At the PBE0-D3(BJ) level, the gas-phase reaction SiF3(O2CH) → SiF3 + O2CH (remark: not checked against measurements) shows a bond dissociation enthalpy at 298 K of 491.2 kJ mol⁻¹ and an entropy of reaction at 298 K and 1 bar of 174 J/(mol K).

According to r2SCAN on r2SCAN+rVV10 geometries, a freestanding (011)-oriented Hf0.5Zr0.5O2 thin film 8 cation layers thick, cut from the ferroelectric orthorhombic Pca2_1 phase (polar axis c, Hf and Zr in alternate planes, with 1 H2O taken up on each face per 37 Å² cell) (remark: not checked against measurements) has a parent-crystal ΔE vs. bulk monoclinic (P21/c) of 54.6 meV per cation.

At the DFT (PBEsol) level, Mg on Mo(100) in pseudomorphic registry (remark: the same calculation in r2SCAN+rVV10 missed its lab check on wetting) shows a ΔE per atom for adding monolayer 1 from unstrained bulk metal (< 0 for wetting) of -1.20 eV, a differential formation energy per atom of monolayer 2 (reference: unstrained bulk metal) of 0.04 eV, a differential formation energy per atom of monolayer 3 (reference: unstrained bulk metal) of 0.05 eV, a surface energy change Δγ at 1 ML, with the film metal referenced to its bulk of -1.97 J m-2, an energy released per atom on forming the first monolayer from free gas-phase atoms (positive if exothermic) of 2.92 eV and an E_buried − E_overlayer per film atom, for the first monolayer under the top substrate layer of 3.04 eV.

According to HSE06 ΔSCF on r2SCAN+rVV10 geometries, a Cl atom (bonded to Ta; Cl-Ta 2.32 Å) of intact adsorbed TaCl5 on pristine surface of amorphous InGaZnO4 (coverage 0.86 per nm²) (remark: its lab check passed, but had no case like this; one small patch, and a learned potential made the glass; partly dissociated, with a bond stretched by over 18%; a bond of the surface opens) has a Cl 2p3/2 binding energy (referenced to the vacuum level of the adsorbate-free surface, calibrated to one measured line) of 204.61 eV.